| Crystal | System | Method | Integrated spin magnetization in the atom's Voronoi volume [electrons] |
|---|---|---|---|
| monoclinic hafnium oxide | Zr–W defect pair (ZrHf–WHf), charge 0, spin 1, about C1 symmetry, nucleus: Hf with 7 O at 2.04 to 2.25 Å, 3.41 Å from the atom with the most spin | PBEsol on HSE06 geometries | 0.010 |
| 4H-silicon carbide | O–Ge defect pair (OC–GeSi), 4H polytype, charge +1, spin 1/2, on the hexagonal site of C and the quasi-cubic site of Si, about Cs symmetry, nucleus: Si with 4 C at 1.87 to 1.89 Å, 2.96 Å from the atom with the most spin, mean of 2 alike | DD-PBE0 on HSE06 geometries | 0.025 |